{"formula": "TaNbW2SSe7", "sg": "Pm, monoclinic", "xc": "PET-OMat-S (machine-learned potential)", "remark": "doubtful: it includes the strain energy of another functional's geometry", "mixing energy relative to Nb2W2SSe7 and Ta2W2SSe7 in the Pm structure [meV/atom]": -0.614}